Computed values

Compound, Symmetry, Functional, Result
RbAgCu2Cl4, I222, r2SCAN+rVV10, average net Bader charge per Rb atom 0.86 e; average net Bader charge per Ag atom 0.58 e; average net Bader charge per Cu atom 0.55 e; average net Bader charge per Cl atom -0.64 e
cubic K3Bi, -, r2SCAN+rVV10, average net Bader charge per K atom 0.69 e; average net Bader charge per Bi atom -2.08 e
Sr3MgZn, #63, r²SCAN, average net Bader charge per Sr atom 1.03 e; average net Bader charge per Mg atom -1.37 e; average net Bader charge per Zn atom -1.70 e
HfTa5Mn4, #123, r²SCAN, average net Bader charge per Hf atom 0.76 e; average net Bader charge per Ta atom 0.44 e; average net Bader charge per Mn atom -0.74 e
Sr2Pd5Si4, #64, r²SCAN, average net Bader charge per Sr atom 1.43 e; average net Bader charge per Pd atom -0.80 e; average net Bader charge per Si atom 0.28 e
BaCO3, C2/c, r²SCAN, average net Bader charge per Ba atom 1.69 e; average net Bader charge per C atom 2.33 e; average net Bader charge per O atom -1.34 e
Sc2V2Ge2C, #139, r²SCAN, average net Bader charge per Sc atom 1.56 e; average net Bader charge per V atom 1.09 e; average net Bader charge per Ge atom -1.68 e; average net Bader charge per C atom -1.93 e
C2H5CuINS, #159, r2SCAN+rVV10, average net Bader charge per N atom -1.29 e; average net Bader charge per H atom 0.23 e; average net Bader charge per Cu atom 0.47 e; average net Bader charge per C atom 0.19 e; average net Bader charge per S atom -0.13 e; average net Bader charge per I atom -0.56 e
C9H18ClN, #4, r2SCAN+rVV10, average net Bader charge per C atom 0.08 e; average net Bader charge per H atom 0.06 e; average net Bader charge per N atom -1.08 e; average net Bader charge per Cl atom -0.79 e
C22H22N4NiO4, #2, r2SCAN+rVV10, average net Bader charge per N atom -1.28 e; average net Bader charge per H atom 0.07 e; average net Bader charge per Ni atom 1.34 e; average net Bader charge per C atom 0.33 e; average net Bader charge per O atom -1.23 e
TaRu2Be, #225, r²SCAN, average net Bader charge per Ta atom 1.33 e; average net Bader charge per Ru atom -1.36 e; average net Bader charge per Be atom 1.39 e
L12 La3In, #221, r²SCAN, average net Bader charge per La atom 0.58 e; average net Bader charge per In atom -1.74 e
Sr2Ti2SbAsOF2, #107, r²SCAN, average net Bader charge per Sr atom 1.60 e; average net Bader charge per Ti atom 1.50 e; average net Bader charge per Sb atom -1.46 e; average net Bader charge per As atom -1.61 e; average net Bader charge per O atom -1.40 e; average net Bader charge per F atom -0.87 e
NaZn(CO3)(OH), Pc, r²SCAN, average net Bader charge per Na atom 0.90 e; average net Bader charge per Zn atom 1.36 e; average net Bader charge per H atom 0.62 e; average net Bader charge per C atom 2.36 e; average net Bader charge per O atom -1.31 e
Mo4GaGeC2, #187, r²SCAN, average net Bader charge per Mo atom 0.93 e; average net Bader charge per Ga atom -0.27 e; average net Bader charge per Ge atom -0.48 e; average net Bader charge per C atom -1.48 e
Hf3Ti2Al3, #193, r²SCAN, average net Bader charge per Hf atom 0.84 e; average net Bader charge per Ti atom 0.88 e; average net Bader charge per Al atom -1.43 e
C36H26N8, #2, r2SCAN+rVV10, average net Bader charge per C atom 0.23 e; average net Bader charge per H atom 0.07 e; average net Bader charge per N atom -1.28 e
RuB, #194, r²SCAN, average net Bader charge per Ru atom 0.09 e; average net Bader charge per B atom -0.09 e
HfV5Mo6, #71, r²SCAN, average net Bader charge per Hf atom 0.96 e; average net Bader charge per V atom 0.64 e; average net Bader charge per Mo atom -0.69 e
Gd3Al4CmO12, Pm, r²SCAN, average net Bader charge per Gd atom 2.16 e; average net Bader charge per Al atom 2.59 e; mean net atomic charge of curium from Bader analysis 2.11 e; average net Bader charge per O atom -1.58 e
MnAuTe4, #12, r2SCAN+rVV10, average net Bader charge per Mn atom 0.88 e; average net Bader charge per Au atom -0.27 e; average net Bader charge per Te atom -0.15 e
LiPbLuSe3, #12, r²SCAN, average net Bader charge per Li atom 0.89 e; average net Bader charge per Pb atom 1.04 e; average net Bader charge per Lu atom 1.92 e; average net Bader charge per Se atom -1.29 e
Sc5MnCo6, Immm, r²SCAN, average net Bader charge per Sc atom 1.41 e; average net Bader charge per Mn atom 0.27 e; average net Bader charge per Co atom -1.22 e
AgGe2BO6, #15, r²SCAN, average net Bader charge per Ag atom 0.71 e; average net Bader charge per Ge atom 2.56 e; average net Bader charge per B atom 2.44 e; average net Bader charge per O atom -1.38 e